Simulation summary

- Al3AsSb2 (I-4m2): PBEsol+D3 mean electron mass 0.13 electron masses
- ScZrCoSi2 (C2/m, No. 12): HSEsol density of states within about 0.2 eV of the Fermi level 0.308 states/eV per atom
- Mn2Co21B6 (Fm-3m), Ga substituting for B, 1 in 6: r2SCAN+rVV10 density of states within about 0.4 eV of the Fermi level 0.898 states/eV per atom, spin polarisation near the Fermi level -56.22 %, net spin moment of the cell 38.39 μB, largest spin moment on one atom 3.609 μB
- ZnIn2SnO6 (R3, No. 146), neutral antisite Zn on the In sublattice (site 1 of 2), 40-atom cell, chemical potentials of the pure elements: PET-OMat-S (machine-learned potential) defect formation energy 1.64 eV
- Al6N4PSb (Cm, No. 8), neutral vacant Al site (site 2 of 6), 24-atom cell, chemical potentials of the pure elements: HSE (remark: doubtful: it includes the strain energy of another functional's geometry) defect formation energy 1.60 eV
- Hf5FeSb2 (C2/c, No. 15): N12 density of states within about 0.4 eV of the Fermi level 0.992 states/eV per atom
- HfCo2Ga (P4/mmm, No. 123), Al-on-Co substitution, substitution level 1/16: r2SCAN+SOC (remark: doubtful: the average over energy may be far from the value at the Fermi level itself, and can even change the other way) density of states within about 0.4 eV of the Fermi level 0.614 states/eV per atom
- HfGeO4 (I4_1/amd, No. 141), neutral H at an interstitial site, 36-atom cell, chemical potentials of the pure elements: SevenNet-l3i5 (machine-learned potential) defect formation energy 0.61 eV
- In3Sn (Pm-3m, No. 221), (111) facet, thickness t = 5.4 Å: LDA (VWN) computed band gap 0.00 eV [experiment: bulk In3Sn (I4/mmm): band gap = 0 eV (a metal, no gap)]
- Li2ZnGeS4 (Pc, No. 7), Sn-on-Ge substitution, substitution level 1/4: PET-OMat-S+D3(BJ) (machine-learned potential) substitution energy 0.00 eV
- Al4Hf2NbC6 (R-3m, No. 166), Hg-on-Al substitution (4-fold site), substitution level 1/16: r²SCAN density of states within about 0.4 eV of the Fermi level 0.197 states/eV per atom
- BaMnAl3 (Pm-3m, No. 221), neutral vacant Al site, supercell size: 40 atoms: GGA-PBEsol density of states within about 0.4 eV of the Fermi level 0.489 states/eV per atom, spin polarisation near the Fermi level -18.23 %
- D1a WNi4: r²SCAN density of states within about 0.4 eV of the Fermi level 0.966 states/eV per atom
- MgO, Pd-on-Mg substitution, substitution level 1/27: mBEEF net spin moment of the cell 1.999 μB, largest spin moment on one atom 1.317 μB
- Ba2Ti5O9 (P4/mmm, No. 123), neutral vacant Ti site (6-fold site), 32-atom cell, chemical potentials of the pure elements: DFT-LDA (remark: doubtful: it includes the strain energy of another functional's geometry) defect formation energy 8.22 eV
- Ca3Zn (Pnma), (100) surface, 7.9 Å film: r²SCAN work function 2.48 eV
- V5Mn6Si (Cmmm): GGA-PBEsol longitudinal speed of sound in a polycrystal 7.562 km/s, transverse speed of sound in a polycrystal 4.110 km/s, elastic Debye temperature 608.8 K
- Ti4Ta2MoWAl16 (Pm, No. 6): PET-OMAD-S (machine-learned potential) (remark: doubtful: the cells may differ in a second way, such as a distortion that only some of them made, so their differences needn't come from the stated change) volume 15.4 Å³ per atom
- RuCrP2 (Pmc21): vdW-DF3-opt1 density of states within about 0.2 eV of the Fermi level 0.778 states/eV per atom
- CoAsO4 (Imma), (110) surface, 8.0 Å film: HSE computed smallest direct gap 3.682 eV
- Cs2SbOF5 (I4mm), Rb substituting for Cs, 1 in 8: r2SCAN+SOC substitution energy 0.15 eV
- Ru2Co (P-3m1), (0001) surface, 18.9 Å film: HISS (remark: doubtful: it includes the strain energy of another functional's geometry) surface energy 2.54 J/m²
- BaCuSF (P4/nmm): r²SCAN energy of formation -2.29 eV per atom
- chalcopyrite AgAlSe2, Ge-on-Se substitution, substitution level 1/16: HSE12s computed widest gap near the Fermi level 1.057 eV, computed gap between filled and empty levels 1.057 eV [experiment: undoped AgAlSe2 (chalcopyrite, I-42d): band gap = 2.55 eV]
- BaSrTi2O6 (P4mm, No. 99): vdW-DF-cx (remark: doubtful) hole mass (harmonic mean over directions) 1.175 m_e
- ordered GaP0.125As0.875 (I-42m, No. 121), Be-on-Ga substitution (next to 3 As and 1 P), substitution level 1/16: r²SCAN computed widest gap near the Fermi level 1.273 eV, computed gap between filled and empty levels 0.000 eV
- SrAs (P-6m2, No. 187), (11-20) facet, thickness t = 7.2 Å: optB88-vdW (remark: doubtful: it includes the strain energy of another functional's geometry) surface energy 0.97 J/m²
- HfCo6Zn5, (010) surface slab, ~12 Å thick ({110} of the parent cubic lattice), outermost Zn replaced by Hg: HISS computed band gap 0.00 eV
- LaRhSi (P2_13, No. 198): GGA-PBEsol density of states within about 0.4 eV of the Fermi level 0.471 states/eV per atom
- PbSnTe2 (R3m, No. 160): MS2 (remark: doubtful: it includes the strain energy of another functional's geometry) energy of formation -0.26 eV per atom
- Al2SiS (I-42d): GGA-PBEsol energy of formation -0.34 eV per atom
- Sc3In2Se6 (C2/m), (010) surface, 17.3 Å film: SevenNet-0 (machine-learned potential) surface energy 0.60 J/m²